DFT results

Formula	Space group	System	Method	Remark	Result
KLi₂RbTe₂	No. 99	-	GGA-PBEsol	doubtful	directional harmonic mean hole mass ⟨1/mh*⟩⁻¹ 0.767 m0
Hf₃O₈Zr	No. 6	P_O (site 2 of 8), 1 in 16	GW (G0W0 from r²SCAN)	-	calculated gap between the highest occupied and lowest unoccupied levels 1.492 eV